Simulation summary

PBE+D3(BJ) gives a neutral S interstitial in Bi3Te2S (P-3m1) (36-atom cell, from the pure elements) (remark: doubtful) a formation energy of 0.9 eV.